| Compound | System | Method | Remark | Result |
|---|---|---|---|---|
| free-standing (100) slab of nonpolar orthorhombic (Pbcn) ZrO<sub>2</sub> with 6 cation layers | Miller indices refer to a 5.0 × 5.6 × 5.2 Å cell, 1 O per 29 Å² cell on each surface replaced by 2 F each | r2SCAN on r2SCAN+rVV10 geometries | not checked against measurements; the Pbcn crystal isn't quite a minimum; the bare film is only metastable | energy change from the bare film (per O replaced by 2 F, taking up HF and giving off H2O, negative if favorable) -3.065 eV |
| a free-standing (101) film of 8 cation layers cut from polar orthorhombic (Pca21) HfO2 | polar axis c, with 3 × (O replaced by NH) on each face per 36 Å² cell | r2SCAN+rVV10 | not checked against measurements; includes the effect of the field from its faces' net charge; the bare film is only metastable; it may have no barrier to the lower form; only metastable | energy change from the bare film (per O replaced by NH, taking up NH3 and giving off H2O, negative if favorable) 0.926 eV |